## Zr₄Zn₂O in C2/m, #12
DFT (PBEsol) results
B0: 133 GPa

## NaNiIO₆ in P312, #149
r²SCAN's bands fitted to HSE06's (with spin-orbit coupling) results
HSE06 band gap of the underlying bands, including spin–orbit coupling: 3.19 eV

## Y₂MgS₃ in P3̄m1, #164
r2SCAN meta-GGA results
line resistivity at 8 nm linewidth and 300 K (square cross-section, r2SCAN with any spin-orbit coupling correction): 54.6 μΩ·cm
r2SCAN Drude scattering time τ of electrons at 300 K, including any SOC correction: 7.2 fs
phonon-limited electrical resistivity at 77 K from the Ziman formula: 9.03 μΩ·cm
ωp (r2SCAN + SOC correction, if any): 3.52 eV
phonon-limited TCR at 300 K (r2SCAN, including any SOC correction): 0.361 % per K
ρ_max/ρ_min over directions (r2SCAN, SOC-corrected where applicable): 13.32

## Ba2Rh2Sn in Immm
DFT (PBEsol) results
electron-phonon resistivity at 300 K: 98.5 μΩ·cm

## Zn3BeS4 in R3m
HSE06+D3 results
volume per atom: 17.9 Å³/atom

## SrGd₂O₄ in Pnma, #62
HSE06 hybrid DFT results
remark: without scattering by spins
lattice thermal conductivity κa at 300 K (Boltzmann transport, HSE06 hybrid functional): 1.82 W m⁻¹ K⁻¹
lattice thermal conductivity along the b axis at 300 K from the Boltzmann transport equation with HSE06: 4.05 W m⁻¹ K⁻¹
phonon thermal conductivity along c at 300 K from Boltzmann transport calculations with the HSE06 hybrid functional: 1.66 W m⁻¹ K⁻¹
orientation-averaged phonon thermal conductivity at 300 K excluding phonon-isotope scattering (BTE with the HSE06 hybrid functional): 2.52 W m⁻¹ K⁻¹
highest principal lattice thermal conductivity at 300 K from the Peierls–Boltzmann equation with the HSE06 hybrid functional: 4.05 W m⁻¹ K⁻¹

## MgCdTeS in R3m, #160
AMSET without the carriers' screening of phonons (r²SCAN's bands fitted to HSE06's, with spin-orbit coupling) results
ratio of POP to total scattering rate for holes in the pristine crystal at T = 600 K: 93 %
p-type power factor anisotropy at 600 K (AMSET, best-axis peak over worst-axis value at the same doping): 316.1
doping-optimised p-type AMSET power factor along the most favourable axis at 600 K: 8.8 μW/(cm K²)
AMSET electrical conductivity at 600 K for a hole concentration of 10¹⁹ cm⁻³: 32 S/cm
AMSET-calculated mobility at 600 K for a hole concentration of 10¹⁹ cm⁻³: 20 cm²/(V s)

## Ca₄PdO₆ in R3̄c, #167
G0W0 with spin-orbit coupling results
calculated band-gap energy: 3.97 eV

## SbP₃O₉ in Cc, #9
r2SCAN meta-GGA results
B0: 44 GPa

## Sr3Pt4Cd7 in C2/m
r2SCAN meta-GGA results
D_calc: 9.37 g/cm3
energy relative to competing phases: 18 meV atom⁻¹
E_coh: 3.13 eV per atom
total DOS at the Fermi energy: 0.41 per eV per atom

## Bi2GeTe4 in R-3m
strained cells' levels (r²SCAN, without spin-orbit coupling) results
deformation potential constant E1 for electrons: 3.1 eV

## (301̄) PrBi₃Se₆ surface in P2₁/m, #11
r²SCAN+rVV10 results
remark: may be polar
surface formation energy: 0.42 J/m^2

## NaCaBiF₆ in P3, #143, wavelength: 355, thickness: 2000, diameter: 80, bias: 5, gap: HSE06, bands: semilocal, hole mobility: 0.5
a device simulation on DFT inputs results
remark: with an input set by hand
photodiode hole mobility μh: 0.5 cm²/(V s)

## (110) columbite calcium metaniobate surface
DFT (PBEsol) results
surface formation energy: 0.90 J/m^2

## Sc₂HfN₃ in Immm, #71
r2SCAN meta-GGA results
formation energy: -2.17 eV per atom

## LiGaSn₂Se₆ in Cc, #9
HSEsol results
formation energy: -0.62 eV per atom

## TcFe₅ in P4/mmm, #123
phonons alone in PBEsol, with the spins held in order, at 300 K results
phonon-limited electron mean free path at 300 K: 6.6 nm
phonon contribution to the electrical resistivity at 300 K: 14.96 μΩ·cm

## Mn₃Ni₅ in Cmmm, #65
r²SCAN, from the optical spectrum results
free-carrier plasma frequency ωp: 3.76 eV

## Cr₈O₂₁ in P1, #1
HSE06 hybrid DFT results
calculated minimum direct energy gap: 2.62 eV

## Gd₃ScO₆ in R3̄, #148
r2SCAN meta-GGA results
formation energy: -3.76 eV per atom

## MgHgSe₂ in I4̄2d, #122
r²SCAN+rVV10 results
net spin moment: 0.00 μB per atom

## strontianite (strontium carbonate) in Pnma, #62, (100) surface plane
r²SCAN+rVV10 results
surface formation energy: 0.72 J/m^2

## MnPt5 in P4/mmm
r2SCAN meta-GGA results
formation energy: -0.35 eV per atom

## Ba3(BO3)As in P63/mmc
HSE06 hybrid DFT results
highest principal lattice thermal conductivity at 300 K from the Peierls–Boltzmann equation with the HSE06 hybrid functional: 1.56 W m⁻¹ K⁻¹

## V₂B in I4/mcm, #140
r2SCAN meta-GGA results
net spin moment: 0.00 μB per atom

## Ag₂CdSiSe₃S in P1, #1
r2SCAN meta-GGA results
modulus of elasticity in shear: 13 GPa
E-modulus: 36 GPa

## InTa₃O₉ in P2₁/m, #11
r²SCAN+rVV10 results
net spin moment: 0.00 μB per atom

## CuZn₂GaTe₄ in I4̄2m, #121
r2SCAN meta-GGA results
calculated band-gap energy: 1.12 eV

## Cd₄Se₃S in I4̄2m, #121
r²SCAN+rVV10 results
formation energy: -0.74 eV per atom

## HoNiO3 in Pnma
DFT-LDA results
TDDFT reflectance at 58.4 nm: 9.8 %
TDDFT reflectance at 30.4 nm: 3.43 %
1/α at 58.4 nm (TDDFT): 7.2 nm
1/α at 30.4 nm (TDDFT): 9.1 nm

## sulvanite-type copper niobium selenide
r²SCAN+rVV10 results
formation energy: -0.58 eV per atom

## ScZrGe₄ in Pmmn, #59, spin-orbit: if heavy
r2SCAN meta-GGA results
line resistivity at 8 nm linewidth and 300 K (square cross-section, r2SCAN with any spin-orbit coupling correction): 34.8 μΩ·cm